DFT results

scandium indium aluminum nitride (ScInAl2N4) in #156, (10-10) plane strained biaxially by -2%
functional: DFT (PBEsol)
lowest ω_opt(Γ) (< 0 if imaginary): 72.06 cm-1
direction-averaged optical dielectric constant: 5.924
n_avg (long-wavelength limit, mean over directions): 2.434

In3GaSe3S in #156, P = 1 GPa
functional: r2SCAN+D3(BJ)
lowest ω_opt(Γ) (< 0 if imaginary): 21.38 cm-1

TaGa3 in I4/mmm
functional: DFT (PBEsol)
lowest ω_opt(Γ) (< 0 if imaginary): 84.85 cm-1

AgNi3In2 in P-6m2
functional: MACE-MPA-0 (machine-learned potential)
lowest ω_opt(Γ) (< 0 if imaginary): 52.28 cm-1